Simulation summary

crystal, case, functional, remark, result
"amorphous mixed oxide of indium, gallium and zinc in the atomic proportions 2:3:1", "O atom (bonded to 1 In, 1 Ga and 2 Zn; 3.76 Å from the defect) at interstitial H (charge +1; as a hydroxyl; nearest metals Ga at 2.4 Å, Ga at 2.7 Å, In at 2.7 Å, Zn at 2.8 Å and Ga at 2.9 Å)", DFT-r2SCAN, "not checked against measurements; a learned potential made the glass; without the cell's charged background, about 0.2 eV higher per unit of positive charge; with the core hole its sign may differ", "initial-state O 1s core-level binding energy shift relative to the O average in the defect-free film 0.27 eV; O 1s BE shift (initial state only, same atom, defective minus pristine) 0.07 eV"
cubic boron phosphide, Na_B defect, DD-RSH-CAM, -, "nearest-neighbour distance d_NN of Na (neighbour: P), charge -2 2.26 Å; Na displacement from the ideal lattice site, charge state -2 0.68 Å"